Computed values

missing O atom with 2 F atoms added, near the boundary of amorphous Al2O3 on amorphous InGaZnO4 (6.4 Å into the a-InGaZnO4 from interface 1) was studied in DFT (r2SCAN) (remark: one site in one model; the defect moves or rebonds away from this site; a lower structure may be missing; includes a wider rearrangement of the stack; not checked against measurements), where its binding energy, positive = bound, referenced to 2 separate F interstitial atoms 6.3 Å into the amorphous InGaZnO4, at EF = EC(a-InGaZnO4) equals 0.61 eV.